When Fm-3m TaN(100) on P31c Si3N4(10-10) is calculated with r2SCAN+rVV10 with HSE06 band edges (remark: this method failed a lab check: a barrier's change between two metals on one substrate), the electron barrier is 3.56 eV and the hole barrier is 2.58 eV.
We ran r2SCAN+rVV10 with HSE06 band edges on a Ti (10-11) [P6<sub>3</sub>/mmc]/AlAs (110) [F-43m] Schottky contact (remark: this method failed a lab check: a barrier's change between two metals on one substrate) and found that its electron barrier is 0.669 eV and its hole barrier is 1.31 eV.
We ran r2SCAN+rVV10 with HSE06 band edges on Pm-3m NiAl(111) on R-3c LaAlO3(0001) (remark: this method failed a lab check: a barrier's change between two metals on one substrate) and found that its electron barrier is 0.966 eV and its hole barrier is 4.28 eV.
We ran r2SCAN with HSE06 band edges on Ho/CdSe (10-10) (remark: this method failed a lab check: a barrier's change between two contacts on one III–V crystal; this method failed a lab check: a barrier's change between two nitrides or other such compounds on Si or Ge; 4f levels left out) and found that its electron barrier is -0.503 eV and its hole barrier is 1.92 eV.
We ran r2SCAN+rVV10 with HSE06 band edges on the RuAl (110)–LaAlO<sub>3</sub> (11−20) (rhombohedral perovskite structure) interface and found that its electron barrier is 1.51 eV.
We ran r2SCAN+rVV10 with HSE06 band edges on the Co (0001)–In<sub>2</sub>O<sub>3</sub> (110) (bixbyite structure) interface and found that its electron barrier is -0.260 eV.
When a ZrB<sub>2</sub> (11-20) [P6/mmm]/GaN (11-20) [P6<sub>3</sub>mc] Schottky contact, fit 3 is calculated with r2SCAN+rVV10 with HSE06 band edges (remark: this method failed a lab check: a barrier's change between two metals on one substrate), the electron barrier is 0.590 eV and the hole barrier is 2.61 eV.
We ran r2SCAN with HSE06 band edges on Al on InAs(110) (remark: this method failed a lab check: a barrier's change between two contacts on one III–V crystal; this method failed a lab check: a barrier's change between two nitrides or other such compounds on Si or Ge) and found that its electron barrier is -0.486 eV and its hole barrier is 0.735 eV. In experiments on Al on InAs, the Schottky barrier for holes is 0.38 eV ((110) face, 80 K, p-type, atomically clean or etched surface).
We ran r2SCAN+rVV10 with HSE06 band edges on an Ag (111) [Fm-3m]/CaO (100) [Fm-3m] Schottky contact (remark: this method failed a lab check: a barrier's change between two metals on one substrate) and found that its electron barrier is 3.06 eV and its hole barrier is 2.25 eV.
When 1L InSe contacted by NbSe<sub>2</sub> is calculated with r2SCAN+rVV10 with HSE06 band edges (remark: this method failed a lab check: a barrier's change between two contacts, against spectra), the electron barrier is 1.53 eV and the hole barrier is 0.883 eV.
When a Ba<sub>2</sub>Nb<sub>5</sub>O<sub>9</sub> (001) [P4/mmm]/Zn<sub>2</sub>SnO<sub>4</sub> (010) [Imma] [spinel (110)] Schottky contact is calculated with r2SCAN+rVV10 with HSE06 band edges (remark: this method failed a lab check: a barrier's change between two metals on one substrate), the electron barrier is 0.119 eV and the hole barrier is 2.70 eV.
When Ti<sub>5</sub>Ge<sub>3</sub>/CdSe (0001) is calculated with r2SCAN with HSE06 band edges (remark: this method failed a lab check: a barrier's change between two contacts on one III–V crystal; this method failed a lab check: a barrier's change between two nitrides or other such compounds on Si or Ge), the electron barrier is -0.691 eV and the hole barrier is 2.11 eV.
We ran r2SCAN with HSE06 band edges on Pt/AlP (001) (remark: this method failed a lab check: a barrier's change between two contacts on one III–V crystal; this method failed a lab check: a barrier's change between two nitrides or other such compounds on Si or Ge) and found that its electron barrier is 0.960 eV and its hole barrier is 1.30 eV.
We ran r2SCAN with HSE06 band edges on TaB<sub>2</sub>/GaAs (001) (remark: this method failed a lab check: a barrier's change between two contacts on one III–V crystal; this method failed a lab check: a barrier's change between two nitrides or other such compounds on Si or Ge) and found that its electron barrier is 0.556 eV and its hole barrier is 0.669 eV.
When a Ta<sub>2</sub>N (10-10) [P-31m]/4H SiC (11-20) Schottky contact is calculated with r2SCAN+rVV10 with HSE06 band edges (remark: this method failed a lab check: a barrier's change between two metals on one substrate), the electron barrier is 1.57 eV and the hole barrier is 1.57 eV.
When a ThN (100) [Fm-3m]/SrO (100) [Fm-3m] Schottky contact, fit 2 is calculated with r2SCAN+rVV10 with HSE06 band edges (remark: this method failed a lab check: a barrier's change between two metals on one substrate), the electron barrier is 0.649 eV and the hole barrier is 4.13 eV.